GGA-PBEsol run on TiAu₂Zn (P4/mmm), in the unit cell of TiAu₂Al finished: magnetization M = 0.20 μ_B/atom
GGA-PBEsol run on TaMnGaC (P6̄m2) finished: magnetization M = 0.16 μ_B/atom